| compound | case | method | remark | result |
|---|---|---|---|---|
| freestanding (100)-oriented monoclinic ZrO2 (P21/c) thin film with a thickness of 7 cation layers | before adsorption | r2SCAN+rVV10 | not checked against measurements | cation Bader charge averaged over cation layer 1 (layer 1 at the face with the higher vacuum level) 2.58 e; cation Bader charge averaged over cation layer 2 (layer 1 at the face with the higher vacuum level) 2.66 e; cation Bader charge averaged over cation layer 3 (layer 1 at the face with the higher vacuum level) 2.67 e; cation Bader charge averaged over cation layer 4 (layer 1 at the face with the higher vacuum level) 2.67 e; cation Bader charge averaged over cation layer 5 (layer 1 at the face with the higher vacuum level) 2.67 e; cation Bader charge averaged over cation layer 6 (layer 1 at the face with the higher vacuum level) 2.64 e |
| free-standing (011) slab of polar orthorhombic (Pca21) Hf0.5Zr0.5O2 with 8 cation layers | 1 F⁻ added at the positive polar surface and 1 F replacing O at the negative one per 75 Å², 1×2 in-plane supercell, polar c axis, Hf planes alternating with Zr planes | r2SCAN+rVV10 | not checked against measurements | average cation Bader charge in cation layer 1 (counted from the positive polar surface) 2.63 e; average cation Bader charge in cation layer 2 (counted from the positive polar surface) 2.65 e; average cation Bader charge in cation layer 3 (counted from the positive polar surface) 2.66 e; average cation Bader charge in cation layer 4 (counted from the positive polar surface) 2.67 e; average cation Bader charge in cation layer 5 (counted from the positive polar surface) 2.67 e; average cation Bader charge in cation layer 6 (counted from the positive polar surface) 2.67 e |
| a free-standing (011) film of 8 cation layers cut from monoclinic (P21/c) HfO2 | with 1 NH3 taken up on each face per 37 Å² cell | r2SCAN+rVV10 | not checked against measurements | average Bader charge on the cations of cation plane 1, counting inwards from the surface (mean of the two sides) 2.62 e; average Bader charge on the cations of cation plane 2, counting inwards from the surface (mean of the two sides) 2.64 e; average Bader charge on the cations of cation plane 3, counting inwards from the surface (mean of the two sides) 2.65 e; average Bader charge on the cations of cation plane 4, counting inwards from the surface (mean of the two sides) 2.65 e |